## Si(001)-2×1 surface without adsorbates, band of the antisymmetric Si-H stretch of SiH2 bonded to Ge and Si (one mode per cell) at the reacting site after the step Si2H6(g) → Si2H5* + H* (at neighbouring atoms of two dimers in one row (bare Si and bare Ge)), simulation cell of 2.4 nm²
r2SCAN+rVV10 results
remark: not checked against measurements; this method's intensities are noisy on Si and Ge, and weak ones by twofold or more; the product may have lower forms
infrared intensity (per cell, field normal to the surface): 0.1 km/mol

## OH-terminated α-cristobalite SiO2(101) with 4.9 single Si-OH groups per nm², band of the scissor of NH2 bonded to Hf and N (one mode per cell) at the reacting site after the step O-HfCl3* + N2H4 → O-HfCl2(NHNH2)* + HCl (earlier: HfCl4 binds at O-H and loses Cl as HCl), simulation cell of 1.6 nm²
GGA-PBEsol results
remark: not checked against measurements; the product may have lower forms
infrared intensity (per cell, field normal to the surface): 7.2 km/mol

## β-Si3N4(0001) functionalized with NH2 at 6.0/nm² and NH at 6.0/nm², band of the antisymmetric deformation of CH3 bonded to Si (4 modes per cell) at the reacting site after the step N-H* + SiMe3(NMe2) → N-SiMe2(NMe2)* + CH4, simulation cell of 1.5 nm²
GGA-PBEsol results
remark: not checked against measurements; the product may have lower forms
infrared intensity (per cell, field normal to the surface): 0.9 km/mol